Calculated properties

DFT (PBEsol) gives PtNiGeSi in Pmn2₁, No. 31 a volume per atom of 14.1 Å3/atom.
DFT (PBE) predicts that AlN in F-43m (-1% biaxial strain in the (111) plane) has a calculated energy gap of 3.27 eV. As measured, unstrained AlN (zincblende, F-43m) has a band gap of 5.34 eV.
DFT (PBE) predicts that a sheet of Bi2InSbTe6 (+1% biaxial strain in its plane) has an E_strain of 1.107 meV/atom and a mean normal membrane stress (tension positive) of 0.639 N/m.
DFT (PBEsol) gives AlBNAs in Pmm2 (at 4 GPa) a cell parameter a of 2.689 Å, a unit-cell parameter b of 3.554 Å, a c of 4.952 Å, a density of 4.447 g/cm^3, an average distance from each atom to its closest neighbor of 1.802 Å and a minimum first-shell coordination distance d_min of N of 1.560 Å.
DFT (PBE) gives Cs₃Cl₂I in P6̄m2, No. 187 a volume per atom of 49.1 Å3/atom.
DFT (r2SCAN) predicts that WAl₂ in Fm3̄m, No. 225 has a volume per atom of 18.7 Å3/atom.
SevenNet-0 (machine-learned potential) gives Zr₄InAlC₂ in P6̄m2, No. 187 a volume per atom of 18.1 Å3/atom.
DFT (PBE) gives Hf2VCN2 in Immm (+1.2% biaxial strain in the (001) plane) (remark: doubtful) a volume per atom of 11.3 Å3/atom.
WC predicts that WSb₂ in C2/m, No. 12 has a calculated energy gap of 0.00 eV.
SevenNet-l3i5 (machine-learned potential) predicts that InRuSn₄ in I4/mcm, No. 140 has a C44 of 9.97 GPa.
DFT (PBE) predicts that spinel CdCr₂S₄ in Fd3̄m, No. 227 (ferromagnetic (001) sheets with alternating magnetization) (remark: doubtful: it includes the strain energy of another functional's geometry) has an energy relative to the FM-initialized state of 48.54 meV per Cr atom.
DFT (PBEsol) predicts that hcp Y in P63/mmc (at 4.5 GPa) has a cell parameter a of 3.472 Å, a c of 5.446 Å, a density of 5.193 g/cm^3, an average distance from each atom to its closest neighbor of 3.381 Å, a minimum first-shell coordination distance d_min of Y of 3.381 Å and a longest Y bond length in the first coordination shell of 3.472 Å. Measurements on Y (hcp, P63/mmc) at ambient pressure find a = 3.648, c = 5.732 Å and a density of 4.47 g/cm³ (293 K).
DFT (r2SCAN) gives half-Heusler ScPdSb in F4̄3m, No. 216 a polycrystalline shear modulus in the Voigt-Reuss-Hill approximation of 50.36 GPa, a modulus of elasticity (Hill average) of 130.8 GPa, a C11 of 160.0 GPa, a C12 of 82.39 GPa and a C44 of 59.95 GPa.
PET-OMat-S (machine-learned potential) predicts that GeSc₂Se₂Te₂ in I4̄m2, No. 119 ((001) plane strained biaxially by +1.6%) has an E_strain of 5.753 meV/atom and a mean in-plane stress (negative in compression) of 2.056 GPa.
MACE-MPA-0 (machine-learned potential) predicts that SrAl2HfO6 in P-3m1 has a formation enthalpy of -3.12 eV/atom.
DFT (PBEsol) gives NbWTi₂O₈ in Cm, No. 8 (+1% equibiaxial strain in (001), other strain components zero) a N(E) within ~0.4 eV of E_F of 0.246 states/eV per atom, an E_strain of 3.549 meV/atom and a mean in-plane stress (negative in compression) of 4.510 GPa.
HSE06@PBE predicts that LuGa₂AlO₆ in Cm, No. 8 has a calculated energy gap of 4.57 eV.
RPBE predicts that BaCaFe2O6 in P4/mmm (spins alternating (001) planes) has a maximum spin magnetic moment on a single atom of 2.862 μ_B.
DFT (PBEsol) gives CdZnSe₂ in R3m, No. 160 a min. optical phonon freq. at Γ (imag. as negative) of 28.62 cm^-1.
MACE-MPA-0+D3(BJ) (machine-learned potential) predicts that W₃MoTeSe₇ in Pm, No. 6 ((001) plane strained biaxially by +3%) has a volume per atom of 22.0 Å3/atom.
PET-OMat-S (machine-learned potential) gives W3GeSi5 in Cm (-1% biaxial strain in the (010) plane) a volume per atom of 13.7 Å3/atom.
DFT (PBEsol) gives W₃SeO₁₂ in Pmm2, No. 25 an average electron effective mass of 0.67 m0.
DFT (PBEsol) gives AlGa₃P₄ in P4̄3m, No. 215 ((001) plane strained biaxially by +2.4%) (remark: doubtful) a total (electronic + ionic) dielectric constant of 12.5.
PBE+U predicts that CsCoMo2O8 in P-1 has a magnetization M of 0.00 μB per atom.